Computed values

formula & space group & case & method & remark & result \\
\hline
amorphous In-Ga-Zn oxide (In:Ga:Zn = 1:3:6) & - & O vacancy (charge +1; the missing O was bonded to 1 In, 1 Ga and 1 Zn; nearest metals Ga at 2.1 Å, In at 2.1 Å, Zn at 2.5 Å, Zn at 3.2 Å and Ga at 3.4 Å) & HSE06 on r2SCAN geometries & not checked against measurements; a learned potential made the glass; this form is never the stable one in HSE06 & standard deviation of the whole ESR pattern from In, Ga and H hyperfine splittings 117.4 mT; standard deviation of the whole ESR pattern from In, Ga and H hyperfine splittings (without the nucleus that adds most) 57.9 mT; participation ratio of the spin (as a share of a cell of about 150 atoms) 0.031 \\
wurtzite Al$_{0.83}$Sc$_{0.17}$N alloyed with Gd at 2.08% of the cation sites & - & relaxed lattice parameters and positions (zero stress), one Al$_{39}$Sc$_{8}$GdN$_{48}$ SQS, no configurational averaging & r2SCAN+rVV10 & this method missed its lab check & electromechanical coupling kt² 11.9 % \\
monoclinic ZrO$_{2}$ & P2$_{1}$/c, no. 14 & point defect N$_{\mathrm{i}}$, at the global minimum of its migration energy profile & hybrid DFT (HSE06) & not checked against measurements & lowest principal value of the elastic dipole (positive if it expands the crystal) (charge +3, Fermi level at the valence band top) 5.9 eV; middle principal value of the elastic dipole (positive if it expands the crystal) (charge +3, Fermi level at the valence band top) 14.5 eV; highest principal value of the elastic dipole (positive if it expands the crystal) (charge +3, Fermi level at the valence band top) 16.9 eV \\
alpha-quartz SiO$_{2}$ & P3$_{2}$21, no. 154 & C$_{\mathrm{Si}}$-Zr$_{\mathrm{Si}}$ pair, charge 0, C1 symmetry, local vibrational mode: the 4th highest of 5, in a phonon gap & DFT (r2SCAN) & its lab check passed, but had no case like this; the structure may be metastable in r2SCAN & isotope shift of the harmonic wavenumber (¹³C in place of ¹²C at the defect's C) -12.0 cm-1 \\
aqueous cleavage of the Si-O bond of SiF2-O in the ring SiF2O(SiH2O)3 (a cluster model of SiO2) by HF & - & with 3 extra explicit water molecules and 1 M etchant, via an associative route & ωB97M-V/SMD//B3LYP-D4 & this method missed its lab check & Gibbs energy of the reactant complex relative to the separated reactants (25 °C) 20.0 kJ/mol; Gibbs energy of the first transition state relative to the separated reactants (Si-F forms and H transfer, 25 °C) 20.9 kJ/mol; Gibbs energy of the first intermediate relative to the separated reactants (adduct, 25 °C) 6.9 kJ/mol; Gibbs energy of the second transition state relative to the separated reactants (Si-O forms, 25 °C) 42.1 kJ/mol; Gibbs energy of the second intermediate relative to the separated reactants (adduct, 25 °C) 32.4 kJ/mol; Gibbs energy of the third intermediate relative to the separated reactants (adduct, 25 °C) 25.2 kJ/mol \\
Ni in place of one Co atom in the top plane of the ferromagnetic Co(0001) surface & - & - & BEEF-vdW on rescaled rev-vdW-DF2 geometries & the same calculation in rev-vdW-DF2 missed its lab check on pure metals & substitution energy (Ni taken from ferromagnetic solid Ni, Co returned to ferromagnetic solid Co) -0.13 eV; segregation energy (from the like site 4.0 Å deep, negative if this site is favored) -0.10 eV \\
Pca2₁ Hf$_{0.5}$Zr$_{0.5}$O$_{2}$ with 6.25% La on cation sites and 3.12% F on anion sites & - & stress-free, single Hf$_{15}$Zr$_{15}$La$_{2}$O$_{62}$F$_{2}$ special quasirandom structure, collective polarization reversal through the Pbcm intermediate with oxygen crossing the cation planes & DFT (LDA) & not checked against measurements & switching barrier 148.7 meV per formula unit; energy of the reversed state relative to the start, with the dopants left in place 7.0 meV per formula unit; spontaneous polarization (half the charge switched along c) 66.6 μC/cm² \\
Ru & P6$_{3}$/mmc, no. 194 & exchange of a solute In atom with a neighboring Ru vacancy, jump distance 2.64 Å, fractional displacement (0.33, 0.67, 0.5) & RPBE + a wind-force scattering model & the same calculation in r2SCAN missed its lab check; its sign is often wrong in transition metals & electron-wind coefficient K, the wind's effective charge times the resistivity (negative if pushed along the electron flow) (current along the jump) 72 μΩ cm \\